First-principles data

At the hybrid DFT (HSE06) level, trigonal In₅AlN₃As₃ (P3m1) (under +4.5% shear between [0001] and [112̄0]) shows a calculated band gap of 0.0 eV.
According to r2SCAN0, tetragonal ordered Ge₀.₅Si₀.₅O₂ (I4₁md) ((001) in-plane biaxial strain of -1.5%) has a calculated band gap of 6.8 eV.